Computed values

rigid-ion Morse (force field) run on Mg4 O8 Ti1 Zr1 (C2/m, no. 12), uniaxial [001] strain of +3% finished: ΔE vs. the undeformed cell = 7.375 meV atom⁻¹, axial stress under uniaxial loading (tensile positive) = 6.714 GPa
PBEsol run on Al2 In1 O6 Sc1 (R3, no. 146), -3% biaxial strain parallel to (0001), zero out-of-plane strain finished: ΔE vs. the undeformed cell = 33.89 meV atom⁻¹, average of the two in-plane principal stresses (tension taken as positive) = -18.80 GPa
GFN1-xTB (tight binding) run on Mo1 S2 Se2 W1 (Pm, no. 6), (001) plane strained biaxially by +2% (remark: doubtful: it relaxed to a cell whose proportions differ from the given one's by over 8%) finished: ΔE vs. the undeformed cell = 8.464 meV atom⁻¹, average of the two in-plane principal stresses (tension taken as positive) = 3.586 GPa
r2SCAN run on In1 P2 Tl1 (R3m, no. 160), (11-20) plane strained biaxially by +1% finished: ΔE vs. the undeformed cell = 1.947 meV atom⁻¹, average of the two in-plane principal stresses (tension taken as positive) = 1.173 GPa
MACE-MPA-0 (machine-learned potential) run on high quartz (SiO2), uniaxial [1-100] strain of +1% finished: ΔE vs. the undeformed cell = 0.572 meV atom⁻¹, axial stress under uniaxial loading (tensile positive) = 1.318 GPa
PBEsol run on CdIn4As4S (R3m), +1% biaxial strain in the (10-10) plane finished: ΔE vs. the undeformed cell = 1.501 meV atom⁻¹, average of the two in-plane principal stresses (tension taken as positive) = 0.935 GPa
EAM (force field) run on TiMo2 (Fmmm), -2% uniaxial strain along [010] finished: ΔE vs. the undeformed cell = 5.251 meV atom⁻¹, axial stress under uniaxial loading (tensile positive) = -5.168 GPa
MACE-MPA-0 (machine-learned potential) run on TiO2 (Pnma), -4.5% biaxial strain in the (001) plane, other dimensions held (remark: doubtful) finished: ΔE vs. the undeformed cell = 19.79 meV atom⁻¹, average of the two in-plane principal stresses (tension taken as positive) = -3.721 GPa
PBE+D3(BJ) run on Ga1 In3 Se2 Te2 (Cm, no. 8), uniaxial [100] strain of -0.5% finished: ΔE vs. the undeformed cell = 0.118 meV atom⁻¹, axial stress under uniaxial loading (tensile positive) = -0.118 GPa
MACE-MPA-0 (machine-learned potential) run on Ge1 Hf4 O16 Si2 Sn1 (P-4m2, no. 115), uniaxial [001] strain of +0.8% finished: ΔE vs. the undeformed cell = 0.747 meV atom⁻¹, axial stress under uniaxial loading (tensile positive) = 2.465 GPa
r2SCAN run on HgSnCO (R3m), +3.6% shear strain between [1-100] and [0001] finished: ΔE vs. the undeformed cell = 2.547 meV atom⁻¹, stress in shear = 1.297 GPa
r2SCAN run on K3 Nb1 O8 (I-42m, no. 121), (100) plane strained biaxially by +1.2% finished: ΔE vs. the undeformed cell = 0.601 meV atom⁻¹, average of the two in-plane principal stresses (tension taken as positive) = 0.879 GPa